- diamond cubic Si (space group Fd-3m), N on Si's site next to Te on Si's site, charge +1, C3v symmetry, atom: the defect's N, with 3 Si as neighbours: r2SCAN Einstein wavenumber ν̃_E in the stiffest direction with the remaining atoms held fixed 613 1/cm, single-atom vibrational frequency along the axis of intermediate stiffness with all other atoms frozen 605 1/cm, lowest vibrational wavenumber from the single-atom partial Hessian (all other atoms frozen) 350 1/cm
- 4H-SiC (space group P63mc), interstitial C next to interstitial H, 4H polytype, charge +1, Cs symmetry, atom: the defect's C, with 1 H, 1 C and 2 Si as neighbours: r2SCAN Einstein wavenumber ν̃_E in the stiffest direction with the remaining atoms held fixed 1164 1/cm, single-atom vibrational frequency along the axis of intermediate stiffness with all other atoms frozen 924 1/cm, lowest vibrational wavenumber from the single-atom partial Hessian (all other atoms frozen) 749 1/cm